First-principles data

r²SCAN gives the (021) surface of Mn3Pt7Au2 (C2221) a γ_surf of 1.65 J m-2. r2SCAN+rVV10 gives the (100) surface plane of SnSb₃S₃Br₅ (P1, no. 1) a γ_surf of 0.21 J m-2. r2SCAN+rVV10 gives the (102) surface plane of BaCdS₂ (barium cadmium sulfide) (Pnma, no. 62) a γ_surf of 0.68 J m-2. r²SCAN gives the (213̄0) surface plane of dysprosium oxysulfide (P6₃/mmc, no. 194) a γ_surf of 1.24 J m-2. r²SCAN predicts that the (230) surface plane of TaCu₃Se₂S₂ (Pmn2₁, no. 31) (remark: perhaps lowered by a distortion) has a γ_surf of 0.23 J m-2. r2SCAN+rVV10 gives the (211) surface plane of K₃SbSe₃ (P2₁3, no. 198) a γ_surf of 0.38 J m-2. r²SCAN predicts that the (011) surface plane of intermetallic Ti₄CuAu₃ (Pmm2, no. 25) has a γ_surf of 1.76 J m-2. r²SCAN gives the (101̄3) surface plane of dimolybdenum nitride (P6₃/mmc, no. 194) a γ_surf of 2.87 J m-2. r²SCAN gives the (010) surface plane of TaMgYSrO₆ (Pc, no. 7) a γ_surf of 1.38 J m-2. r²SCAN predicts that the (111) surface plane of CsCl-type MoTa has a γ_surf of 3.30 J m-2. r2SCAN+rVV10 predicts that the (011) surface plane of K₂CuVTe₄ (potassium copper vanadium telluride) (Fddd, no. 70) has a γ_surf of 0.23 J m-2. r2SCAN+rVV10 predicts that the (001) surface plane of Ag₈SrBa₃Si₄S₁₆ (P222, no. 16) has a γ_surf of 1.14 J m-2.